crystal, symmetry, functional, remark, enthalpy of mixing ΔH_mix from the F-43m end members BN and GaN [meV atom⁻¹]
Ga3BN4, No. 215, WC, doubtful: it includes the strain energy of another functional's geometry, 191.8